Simulation summary

[optB88-vdW//rev-vdW-DF2] reaction CH4* → CH3* + H* on Mo(110) precovered with 7.1 CH3 per nm², in-plane cell area 1.12 nm² (remark: not checked against measurements): reaction energy relative to isolated adsorbed species, without coadsorbate interactions = 0.12 eV
[RPBE//rev-vdW-DF2] the reaction HCOOH* → HCO* + OH* on Rh(111) precovered with 6.0 Cl per nm², 1.01 nm² cell (remark: not checked against measurements): reaction energy relative to isolated adsorbed species, without coadsorbate interactions = 0.81 eV
[r²SCAN+rVV10] substrate-free HfO2 film 5 cation layers thick, cut parallel to the (001) plane of the monoclinic P21/c crystal, uncovered surfaces (remark: the same calculation in HSE06 missed its lab check; the k-mesh can miss a band edge): IP (bulk VBM, average of both sides) = 7.78 eV
[r²SCAN+rVV10] H-terminated Si(110) except at the reaction site, reaction Ge2H6(g) → GeH3* + GeH3* (dissociative adsorption) at two bonded surface atoms (bare Si and bare Si), A = 1.25 nm² per surface cell (remark: this method missed its lab check on barriers): E_a from the adsorbed state = 0.43 eV, ΔE‡ measured from the infinitely separated reactants = -0.10 eV, overall activation energy, largest rise from any state to a later one = 0.43 eV
[hybrid DFT (HSE06)] m-zirconia, Ar_i defect, at the global minimum of its migration energy profile (remark: not checked against measurements): minimum principal component of the elastic dipole tensor for q = 0 (positive = expansive) = 11.4 eV, intermediate eigenvalue of the elastic dipole tensor in charge state 0 (positive for lattice expansion) = 15.5 eV, largest principal value of the elastic dipole tensor in charge state 0 (positive for lattice expansion) = 16.3 eV
[HSE06 on r²SCAN geometries] gallium nitride [P63mc], periodically ordered alloy containing 1 Sc_Ga per 6 Ga lattice sites, wurtzite, charge-neutral Ga5ScN6 supercell, space group P31m, uniaxial tension along [0001], other stress components relaxed (remark: on a coarse k-mesh that may miss the band edges): band gap at the r2SCAN peak stress (highest occupied to lowest unoccupied level, zero if the solute adds carriers) = 2.27 eV
[DFT (PBEsol)] polar orthorhombic (Pca21) ZrO2 with La on 6.25% of the cation sites and compensating vacancies on 1.56% of the O sites, with the dopants filling adjacent cation planes in turn, normal to the polar phase's b axis, supercell of Zr30La2O63, σ_ij = 0 for all components (remark: not checked against measurements): arithmetic mean of the Voigt and Reuss bulk moduli = 194 GPa, shear modulus (Voigt–Reuss–Hill average) = 93 GPa
[DFT (r2SCAN)] non-crystalline InGaZnO4, O atom (neighbours Ga at 1.85 Å (which has 4 O), Zn at 1.94 Å (4 O), Ga at 1.95 Å (5 O)), quenched, defect-free, sample ID 8 (remark: not checked against measurements; a learned potential made the glass): initial-state O 1s binding energy relative to the average for oxygen in the defect-free film = -0.59 eV
[transition-state theory on rev-vdW-DF2//r²SCAN+rVV10] a-SiO2 (4.1 OH/nm²), reaction Ru(C6H6)(chd) → Ru(C6H6)* + chd (Ru(C6H6)(chd) = (benzene)(1,3-cyclohexadiene)ruthenium) at a full inhibitor layer of (dimethylamino)trimethylsilane (bound by SiMe3(NMe2) + H* → SiC3H9* + C2H7N; 2.8 per nm²), less one molecule per cell,, lateral cell area 1.45 nm², under 10 Pa of gas (remark: not checked against measurements; no saddle was found; one patch of a glass that a learned potential made; the products lie above the transition state; the slab has a lower form; with estimated vibrations): log10 of the net rate per site in s⁻¹ at 150 °C, ignoring competing reactions = -32.3, log10 of the net rate per site in s⁻¹ at 250 °C, ignoring competing reactions = -25.4, log10 of the net rate per site in s⁻¹ at 350 °C, ignoring competing reactions = -20.7
[rev-vdW-DF2] CO/β-Mo2N(001) (mixed Mo/N termination) (remark: this method missed its lab check): adsorption energy E_ads (negative = bound) = -2.04 eV, formation energy (gas-phase references: CH4, H2O, H2) = 0.72 eV
[RPBE//rev-vdW-DF2] the reaction CH3NC(CH2)O* + O* → CH3NC(CH)O* + OH* on Ru(10-11): reaction barrier referenced to the separately adsorbed reactants = 1.30 eV
[LAK on r²SCAN geometries] amorphous 10:1:1 indium-gallium-zinc oxide, H atom (of a hydroxyl; nearest O at 1.003 and 1.62 Å; its O has Zn at 2.13 Å (which has 5 O), In at 2.20 Å (6 O), In at 2.28 Å (5 O)) at interstitial H (charge +1; as a hydroxyl; nearest metals Zn at 2.4 Å, In at 2.6 Å, Ga at 2.6 Å, In at 2.7 Å and In at 2.8 Å) (remark: such values missed their lab check, which had only other elements; a learned potential made the glass): ²H QCC (C_Q) = 0.180 MHz, η_Q = 0.04
[transition-state theory on rev-vdW-DF2//r²SCAN+rVV10] a-Al2O3 (7.2 OH/nm²), reaction WF6 → WF5* + F* at a full inhibitor layer of acetic acid (bound by AcOH + OH* → C2H3O2* + H2O; 5.4 per nm²), lateral cell area 1.11 nm², under 10 Pa of gas (remark: not checked against measurements; from a constrained structure, not a true saddle; one patch of a glass that a learned potential made; the reference layer relaxed to a lower form; the slab has a lower form; with estimated vibrations): lg(k/s⁻¹) for the reaction starting from the adsorbed state, 400 °C = -0.8
[DD-PBE0 on HSE06 geometries] β-silicon nitride, S_N defect, charge -2, spin 1/2, on the N site with 3 Si at a mean 1.74 Å, about C1 symmetry, nucleus: Si with 3 N at 1.80 to 1.87 Å, 1 S at 2.22 Å and 1 Si at 2.44 Å, 2.87 Å from the atom with the most spin (remark: this charge is never the stable one): Voronoi atomic spin population ρ = 0.122 electrons
[HSE06-D3(BJ)//r²SCAN+rVV10] crystalline Ga2O3 [C2/m], etch reaction 1/2 Ga2O3(s) + 3 H(Me2amd)(g) → Ga(Me2amd)3(g) + 1.5 H2O(g) (Me2amd = N,N'-dimethylacetamidinate) (remark: only r2SCAN+rVV10 has a lab check's verdict): overall reaction energy, normalised to the number of atoms removed = 1.19 eV
[hybrid DFT (HSE06)] an O vacancy with added 2 H near the interface of amorphous Al2O3 on amorphous InGa3Zn2O8, 2.6 Å into the amorphous InGa3Zn2O8 from interface 1 (remark: one site in one model; includes a wider rearrangement of the stack; a lower structure may be missing; the passivant doesn't stay bonded at the defect; an unsure charge correction; its depth differs with its charge; not checked against measurements): defect passivation energy, H2 molecule reference, mid-gap Fermi level of amorphous InGa3Zn2O8 (negative = energy released) = -3.36 eV
[HSE06 on r²SCAN geometries] amorphous 5:1:3 indium-gallium-zinc oxide, Ga atom (bonded to 5 O at 1.87 to 2.07 Å), quenched, defect-free, sample ID 3 (remark: such values missed their lab check; a learned potential made the glass): C_Q (e²qQ/h) of ⁷¹Ga = -11.5 MHz
[rev-vdW-DF2 on r²SCAN+rVV10 geometries] phosphosilicate glass with one P to eight Si (modelled as Si32P4O74), reaction P-O + HCl → P-Cl + H-O of one molecule with one P-O bond, at one 1.58 Å bond picked for a low product, with the attacked P bonded to 4 O, and the leaving O to 1 P and 1 Si at an angle of 143° to the bond (remark: not checked against measurements; the glass is a bond-switching model): energy of the pre-reaction complex relative to the gas-phase molecule and the bare glass = -0.05 eV
[RPBE on rescaled rev-vdW-DF2 geometries] boron replacing one molybdenum atom 2.3 Å below the tetragonal MoSi2(110) surface terminated by molybdenum and silicon, B displaced from the lattice site after relaxation (remark: the same calculation in rev-vdW-DF2 missed its lab check on pure metals; metastable, as the impurity lies lower away from the site): substitution energy E_sub with BH3 gas minus 3/2 H2 as the B reservoir and solid Mo as the Mo reservoir = 3.51 eV
[rev-vdW-DF2] the reaction 3 Mo(CO)6(g) + SiH3N(CH3)2(g) → Mo3Si(s) + CH3NCH2(g) + 18 CO(g) + 2 H2(g) (remark: this method missed its lab check, putting depositions too far uphill): reaction energy without zero-point or thermal corrections = 15.28 eV, ΔG at 200 °C with each gas at 1 bar = 2.66 eV, ΔG at 300 °C with each gas at 1 bar = 0.28 eV, ΔG at 400 °C with each gas at 1 bar = -2.06 eV
[r²SCAN + T-matrix and Boltzmann transport] gallium arsenide, C_Ga defect, N_defect = 1e20 cm^-3, charge state -1, free-carrier scattering omitted (remark: this method missed its lab check on dopants that give free carriers): average phonon-defect scattering rate at 0.5 THz due to the mass difference only = 0.0073 ns⁻¹, average phonon-defect scattering rate at 1 THz due to the mass difference only = 0.13 ns⁻¹, average phonon-defect scattering rate at 1.5 THz due to the mass difference only = 0.79 ns⁻¹, average phonon-defect scattering rate at 2 THz due to the mass difference only = 4.4 ns⁻¹, average phonon-defect scattering rate at 3 THz due to the mass difference only = 35 ns⁻¹, average phonon-defect scattering rate at 4 THz due to the mass difference only = 10 ns⁻¹
[hybrid DFT (HSE06)] bixbyite indium oxide, V_In defect, global-minimum configuration found for each charge state (remark: the supercell may bias an open shell's anisotropy; not checked against measurements): minimum principal component of the elastic dipole tensor for q = 0 (positive = expansive) = -2.2 eV, intermediate eigenvalue of the elastic dipole tensor in charge state 0 (positive for lattice expansion) = 5.0 eV, largest principal value of the elastic dipole tensor in charge state 0 (positive for lattice expansion) = 7.0 eV
[ωB97M-V//ωB97X-D3(BJ)] gaseous CoHCl⁺, rearranged, cation of: chlorohydridocobalt: spin multiplicity of the ground state = 3
[DFT (LDA)] antipolar orthorhombic (Pbca) ZrO2 with Y on 6.25% of the cation sites and compensating vacancies on 1.56% of the O sites, clamped to the polar phase's (111) plane at +2% biaxial strain, in its own lowest orientation, one quasi-random Zr30Y2O63 cell (remark: not checked against measurements): energy referenced to the polar Pca21 film = -4.6 meV per formula unit